Computed values

single H substituting for one O in amorphous In–Ga oxide of composition In:Ga = 3:1
functional: DD-PBE0
remark: a learned potential made the glass; not checked against measurements; leaves out sites that trap nothing; some of its traps are shallow in r2SCAN, and may ionise in a larger cell
standard deviation over sites of the transition level (+1/-1): 0.34 eV
standard deviation over sites of the transition level (+1/-1, after any downhill hop at each charge): 0.37 eV

a-InGaZnO (In:Ga:Zn = 2:1:1), Ga atom (with a share of the trapped electrons; neighbours O at 1.84, 1.98 and 2.01 Å; nearest metal Zn at 2.45 Å; 1.68 Å from the defect) at an O vacancy (charge 0; the missing O was bonded to 1 In, 1 Ga and 1 Zn; nearest metals Zn at 1.5 Å, Ga at 1.7 Å, In at 2.1 Å, Ga at 2.9 Å and Zn at 3.5 Å)
functional: HSE06 on r2SCAN geometries
remark: such values missed their lab check; a learned potential made the glass
quadrupole coupling C_Q of ⁷¹Ga: -27.3 MHz
field-gradient asymmetry η: 0.48

gas-phase ion-pair formation e⁻ + SiHMe2Cl → SiHMe2⁺ + Cl⁻ + e⁻
functional: B2GP-PLYP-D3(BJ)//ωB97X-D3(BJ)
remark: not checked against measurements
thermochemical threshold energy at 0 K: 8.03 eV

amorphous InGaZnO4 (cooled at 270 K/ps), Zn atom (neighbours O at 1.95, 2.07, 2.09 and 2.11 Å; nearest metal Zn at 2.75 Å; 2.35 Å from the defect) at an O vacancy (charge +1; the missing O was bonded to 2 In, 1 Ga and 1 Zn; nearest metals In at 1.9 Å, Zn at 2.3 Å, In at 2.8 Å, Ga at 3.3 Å and Ga at 3.4 Å)
functional: r2SCAN
remark: not checked against measurements; a learned potential made the glass; it may ionize in a larger cell; the isotropic part lacks core polarization; this form is never the stable one in HSE06
isotropic ⁶⁷Zn hyperfine coupling: 44.4 MHz
principal ⁶⁷Zn hyperfine value (smallest in size): 41.6 MHz
principal ⁶⁷Zn hyperfine value (middle in size): 42.7 MHz
principal ⁶⁷Zn hyperfine value (largest in size): 48.8 MHz

4H-SiC in P63mc, interstitial O, 4H polytype, charge +1, spin 1/2, about Cs symmetry, nucleus: Si with 4 C at 1.81 to 1.87 Å, 1.81 Å from the atom with the most spin, mean of 2 alike
functional: r2SCAN on HSE06 geometries
net spin on the atom (in its Voronoi cell): 0.003 electrons

an isolated pair of neutral Ar and Se atoms, lowest electronic state found, relative to the separate atoms
functional: scalar-relativistic LDA
remark: not checked against measurements
interaction energy (1.8 Å apart): 3.064 eV
interaction energy (2 Å apart): 1.224 eV
interaction energy (2.2 Å apart): 0.636 eV
interaction energy (2.4 Å apart): 0.570 eV
interaction energy (2.6 Å apart): 0.175 eV
interaction energy (2.8 Å apart): 0.002 eV

gas-phase oxidative addition Rh(acac) + N2H4 → Rh(acac)(NH2)2, acac: acetylacetonate
functional: ωB97X-D3(BJ)
remark: a ground state's spin is unsure
reaction entropy at 298 K and 1 bar: -175.7 J/(mol K)
zero-point contribution to the reaction enthalpy: -2.4 kJ/mol

an extra Ag atom in amorphous W4N, relaxed from the largest voids, mean over sites
functional: r2SCAN
remark: a learned potential made the glass
Bader charge of Ag (at the easiest hop's saddle): -0.58 e
Bader volume of Ag (at the easiest hop's saddle): 16.2 Å³
magnetic moment of Ag (at the easiest hop's saddle): 0.0 μB
distance from Ag to its nearest atom (at the easiest hop's saddle): 2.36 Å

B₂IrV₂ in Pnnm, at the r2SCAN equilibrium geometry, lattice constants ordered c < a < b
functional: LAK
ballistic conductance per area (across the (111) plane): 0.633 ×10¹⁵ S/m²

a-Al₂O₃ (7.2 OH/nm²), Si atom (in C3H9Si; bonded to 3 C, and to O of the surface) of reacted SiMe3Cl (split into C3H9Si (on O) and Cl (with no bond to the surface)), adsorbed at a surface density of 0.90 × 10¹⁴ per cm²
functional: r2SCAN ΔSCF on r2SCAN+rVV10 geometries
remark: not checked against measurements; one small patch, and a learned potential made the glass; the surface is metastable, as it has a lower form; other products may be lower
core-level Si 2p3/2 binding-energy shift (relative to Si bonded to 3 C and Cl in gaseous SiMe3Cl): -1.24 eV
initial-state part of the Si 2p3/2 shift (relative to Si bonded to 3 C and Cl in gaseous SiMe3Cl): -0.64 eV
final-state (screening) part of the Si 2p3/2 shift (relative to Si bonded to 3 C and Cl in gaseous SiMe3Cl): -0.60 eV

(Al, F) co-doped rutile TiO₂ with 1 Al replacing Ti and 1 F replacing O in 8 formula units, most stable configuration considered, (110) epilayer with +2% biaxial strain, P1 symmetry, undistorted rutile axes ordered so that a ≤ b, one domain, fixed cell, 0 K
functional: PBEsol
remark: the same calculation in r2SCAN+rVV10 missed its lab check; the cell is polar, so this may be a frozen ferroelectric's response; undoped rutile TiO2 comes out much too soft
mean static permittivity: 130
static permittivity normal to the film: 76.3
static permittivity along a: 130
static permittivity along b: 136
static permittivity along c: 125

single adatom of Mo on Ru(0001) with one quarter of its top-layer sites taken by Ir
functional: transition-state theory on r2SCAN+rVV10
remark: not checked against measurements; the added element's arrangement is assumed
rate per path of hopping in the easiest direction (25 °C): 15 s⁻¹
rate per path of hopping in the easiest direction (100 °C): 2800 s⁻¹
rate per path of hopping in the easiest direction (250 °C): 1.1e+06 s⁻¹
rate per path of hopping in the easiest direction (400 °C): 3e+07 s⁻¹

bare Mo(110), reaction MoCl5 → MoCl4* + Cl* at a full inhibitor layer of butanoic acid (bound by nPrCOOH → C4H7O* + O* + ½ H2; 3.9 per nm²), less one molecule per cell,, 1.54 nm² cell
functional: rev-vdW-DF2//r2SCAN+rVV10
remark: not checked against measurements; other bonds change too
transition-state energy (relative to the separated reactants): -2.51 eV
reaction energy (from the separated reactants to the adsorbed products): -3.17 eV

free-standing (010) nanosheet of β-Ga₂O₃ (C2/m) containing 10 layers of cations, top and bottom surfaces each with 2 NH₃ added per 69 Å², Miller indices of the 12.2 × 3.0 × 5.8 Å cell
functional: r2SCAN+rVV10
remark: not checked against measurements
effective coordination number in cation layer 1 (counted from the surface, mean of both faces): 4.1
effective coordination number in cation layer 2 (counted from the surface, mean of both faces): 4.6
effective coordination number in cation layer 3 (counted from the surface, mean of both faces): 4.8
effective coordination number in cation layer 4 (counted from the surface, mean of both faces): 4.9
effective coordination number in cation layer 5 (counted from the surface, mean of both faces): 4.9

amorphous In-Ga-Zn oxide (In:Ga:Zn = 1:3:6), Zn atom (bonded to 4 O; 3.47 Å from the defect) at an O vacancy (charge 0; the missing O was bonded to 1 In, 2 Ga and 1 Zn; nearest metals Ga at 1.6 Å, Ga at 1.7 Å, Zn at 1.8 Å, In at 2.8 Å and Ga at 3.2 Å)
functional: LAK on r2SCAN geometries
remark: such values missed their lab check; a learned potential made the glass
quadrupole coupling C_Q of ⁶⁷Zn: 37.1 MHz

the reaction RuF4* → RuF3* + F* on Al-terminated RuAl(100)
functional: rev-vdW-DF2
remark: this method puts whole depositions too far uphill
reaction energy (each species adsorbed separately): 0.14 eV

gas-phase reaction GeH4 + HF → GeH3F + H2
functional: transition-state theory on r2SCAN-D4//PBE0-D3(BJ)
remark: not checked against measurements; a structure keeps a stray imaginary mode; the barrier from the reactants' complex may be much higher
log10 of the rate per molecule in s⁻¹ under 100 Pa of the co-reactant (200 °C): -11.7
log10 of the rate per molecule in s⁻¹ under 100 Pa of the co-reactant (300 °C): -8.9
log10 of the rate per molecule in s⁻¹ under 100 Pa of the co-reactant (400 °C): -6.9

amorphous In-Ga-Zn oxide (In:Ga:Zn = 1:1:2), O atom (bonded to 1 In, 1 Ga and 2 Zn; 3.85 Å from the defect) at an O vacancy holding two H (charge +2; as one H on metal and a hydroxyl; the missing O was bonded to 1 In and 3 Zn; nearest metals Zn at 2.0 Å, Zn at 2.0 Å, In at 2.1 Å, Zn at 2.4 Å and Zn at 3.6 Å)
functional: LAK on r2SCAN geometries
remark: such values missed their lab check; a learned potential made the glass
quadrupole coupling C_Q of ¹⁷O: 2.07 MHz

zinc-blende BP in F-43m, Si on B's site, charge +1, no free-carrier scattering, 1e20 defects/cm³
functional: HSE06 (partly with r2SCAN force constants) + T-matrix and Boltzmann transport
remark: the same calculation in r2SCAN missed its lab check on dopants that give free carriers
reduction of the lattice thermal conductivity at 300 K: 42 %
added thermal resistivity at 300 K: 1.4 m K/kW

zinc-blende AsB, substitutional P on the B site, electrically neutral
functional: r2SCAN + T-matrix and Boltzmann transport
remark: this method missed its lab check; rough, as its electronic state depends on the k-points
lattice thermal conductivity at 300 K (1e17 defects/cm³): 1420 W/(m K)
lattice thermal conductivity at 300 K (1e18 defects/cm³): 1150 W/(m K)
lattice thermal conductivity at 300 K (1e19 defects/cm³): 454 W/(m K)
lattice thermal conductivity at 300 K (1e20 defects/cm³): 96.9 W/(m K)

reaction 3 Mo(CO)6(g) + 4/3 SiH3Cl(g) → Mo3Si(s) + 1/3 SiCl4(g) + 18 CO(g) + 2 H2(g)
functional: optB88-vdW//rev-vdW-DF2
remark: this method missed its lab check, putting depositions too far uphill
electronic reaction energy: 13.96 eV
reaction free energy with each gas at 1 bar (200 °C): 2.27 eV
reaction free energy with each gas at 1 bar (300 °C): 0.05 eV
reaction free energy with each gas at 1 bar (400 °C): -2.14 eV

rutile SnO2 in P42/mnm, V on Sn's site, charge +1
functional: r2SCAN + T-matrix
remark: not checked against measurements; the defect's scattering is probably a little low; a weak resonance can come from the cell's size; the change in the bonds probably reaches beyond the atoms calculated
resonant phonon-scattering frequency: 2.2 THz

product complex of the gas-phase protolysis Rh(cod)Cp + CH3OH → Rh(CH3O)(cod) + CpH, singlet; cod: 1,5-cyclooctadiene
functional: PBE0-D3(BJ)//ωB97X-D3(BJ)
remark: not checked against measurements
enthalpy at 298 K relative to the separated reactants: 87.7 kJ/mol

IrSnZr in P-62c, structure optimized with r2SCAN
functional: LAK
product ρλ of resistivity and mean free path (constant mean free path, along a): 78.8 ×10⁻¹⁶ Ω m²
product ρλ of resistivity and mean free path (constant mean free path, along c): 19.5 ×10⁻¹⁶ Ω m²
product ρλ of resistivity and mean free path (constant mean free path, from the conductivity's mean over directions): 39.1 ×10⁻¹⁶ Ω m²